{"formula": "Cu₂Au₃In", "sg": "Cmmm, #65", "xc": "r2SCAN meta-GGA", "average net Bader charge per Cu atom [e]": 0.35, "average net Bader charge per Au atom [e]": -0.50, "average net Bader charge per In atom [e]": 0.80}
{"formula": "SrMnGa3", "sg": "I-4m2", "xc": "r2SCAN meta-GGA", "average net Bader charge per Sr atom [e]": 1.36, "average net Bader charge per Mn atom [e]": 0.37, "average net Bader charge per Ga atom [e]": -0.57}
{"formula": "ScIr4Ga3", "sg": "P4/mmm", "xc": "r2SCAN meta-GGA", "average net Bader charge per Sc atom [e]": 1.61, "average net Bader charge per Ir atom [e]": -0.99, "average net Bader charge per Ga atom [e]": 0.79}
{"formula": "TlCuZrTe₃", "sg": "P2₁/m, #11", "xc": "r2SCAN+rVV10", "average net Bader charge per Tl atom [e]": 0.51, "average net Bader charge per Cu atom [e]": 0.15, "average net Bader charge per Zr atom [e]": 1.77, "average net Bader charge per Te atom [e]": -0.81}
{"formula": "NbNi₂B₂", "sg": "Cmc2₁, #36", "xc": "r2SCAN meta-GGA", "average net Bader charge per Nb atom [e]": 1.56, "average net Bader charge per Ni atom [e]": -0.19, "average net Bader charge per B atom [e]": -0.59}
{"formula": "ZnIn₂Cl₂F₂", "sg": "C2/m, #12", "xc": "r2SCAN+rVV10", "average net Bader charge per Zn atom [e]": 1.32, "average net Bader charge per In atom [e]": 0.85, "average net Bader charge per Cl atom [e]": -0.69, "average net Bader charge per F atom [e]": -0.82}
{"formula": "Ba2AlMoO6", "sg": "I4/mmm", "xc": "r2SCAN+U", "average net Bader charge per Ba atom [e]": 1.57, "average net Bader charge per Al atom [e]": 2.59, "average net Bader charge per Mo atom [e]": 2.59, "average net Bader charge per O atom [e]": -1.39}
{"formula": "Ti₃MoCo₂", "sg": "P4/mmm, #123", "xc": "r2SCAN meta-GGA", "average net Bader charge per Ti atom [e]": 1.23, "average net Bader charge per Mo atom [e]": -1.16, "average net Bader charge per Co atom [e]": -1.27}
{"formula": "NiAgBi₂", "sg": "P3̄m1, #164", "xc": "r2SCAN meta-GGA", "average net Bader charge per Ni atom [e]": -0.21, "average net Bader charge per Ag atom [e]": -0.10, "average net Bader charge per Bi atom [e]": 0.15}
{"formula": "ErHg", "sg": "Pm-3m", "xc": "r2SCAN meta-GGA", "average net Bader charge per Er atom [e]": 1.57, "average net Bader charge per Hg atom [e]": -1.57}
{"formula": "TiHg", "sg": "P4/mmm, #123", "xc": "r2SCAN meta-GGA", "average net Bader charge per Ti atom [e]": 1.17, "average net Bader charge per Hg atom [e]": -1.17}
{"formula": "NiSO4", "sg": "Pmn21", "xc": "r2SCAN+U", "average net Bader charge per Ni atom [e]": 1.46, "average net Bader charge per S atom [e]": 4.08, "average net Bader charge per O atom [e]": -1.38}
{"formula": "Na₄PbCe₃S₈", "sg": "R3̄m, #166", "xc": "r2SCAN meta-GGA", "average net Bader charge per Na atom [e]": 0.87, "average net Bader charge per Pb atom [e]": 1.05, "average net Bader charge per Ce atom [e]": 1.94, "average net Bader charge per S atom [e]": -1.29}
{"formula": "YCrB4-type TmAlB₄", "xc": "r2SCAN meta-GGA", "average net Bader charge per Tm atom [e]": 1.67, "average net Bader charge per Al atom [e]": 2.21, "average net Bader charge per B atom [e]": -0.97}
{"formula": "defect chalcopyrite ZnGa₂S₄", "sg": "I4̄, #82", "xc": "r2SCAN meta-GGA", "average net Bader charge per Zn atom [e]": 0.96, "average net Bader charge per Ga atom [e]": 1.32, "average net Bader charge per S atom [e]": -0.90}
{"formula": "La₄AgTe₂Se", "sg": "P2/m, #10", "xc": "r2SCAN+rVV10", "average net Bader charge per Ag atom [e]": -1.63, "average net Bader charge per La atom [e]": 1.50, "average net Bader charge per Te atom [e]": -1.42, "average net Bader charge per Se atom [e]": -1.52}
{"formula": "C₁₇H₁₄O₆", "sg": "P1̄, #2", "xc": "r2SCAN+rVV10", "average net Bader charge per C atom [e]": 0.29, "average net Bader charge per H atom [e]": 0.15, "average net Bader charge per O atom [e]": -1.19}
{"formula": "(H₃O)SbF₆", "sg": "I2₁3, #199", "xc": "r2SCAN+rVV10", "average net Bader charge per Sb atom [e]": 3.42, "average net Bader charge per O atom [e]": -1.22, "average net Bader charge per H atom [e]": 0.70, "average net Bader charge per F atom [e]": -0.72}
{"formula": "Cs3PbCd2Cl9", "sg": "P-3m1", "xc": "r2SCAN+rVV10", "average net Bader charge per Cs atom [e]": 0.89, "average net Bader charge per Pb atom [e]": 1.33, "average net Bader charge per Cd atom [e]": 1.23, "average net Bader charge per Cl atom [e]": -0.72}
{"formula": "CeAu₂Si₂", "sg": "I4/mmm, #139", "xc": "r2SCAN meta-GGA", "average net Bader charge per Ce atom [e]": 1.59, "average net Bader charge per Au atom [e]": -0.89, "average net Bader charge per Si atom [e]": 0.09}
{"formula": "LaGdO₂I₂", "sg": "P4mm, #99", "xc": "r2SCAN+rVV10", "average net Bader charge per La atom [e]": 2.04, "average net Bader charge per Gd atom [e]": 2.08, "average net Bader charge per O atom [e]": -1.36, "average net Bader charge per I atom [e]": -0.70}
{"formula": "CaNi₂RuGa₄", "sg": "R3̄m, #166", "xc": "r2SCAN meta-GGA", "average net Bader charge per Ca atom [e]": 1.37, "average net Bader charge per Ni atom [e]": -0.43, "average net Bader charge per Ru atom [e]": -0.67, "average net Bader charge per Ga atom [e]": 0.04}
{"formula": "Sc₄RuGa₃", "sg": "P4/mmm, #123", "xc": "r2SCAN meta-GGA", "average net Bader charge per Sc atom [e]": 1.43, "average net Bader charge per Ru atom [e]": -1.76, "average net Bader charge per Ga atom [e]": -1.32}
{"formula": "Sr2MgPd4Zn3", "sg": "P-4m2", "xc": "r2SCAN meta-GGA", "average net Bader charge per Sr atom [e]": 1.40, "average net Bader charge per Mg atom [e]": 1.47, "average net Bader charge per Pd atom [e]": -1.09, "average net Bader charge per Zn atom [e]": 0.03}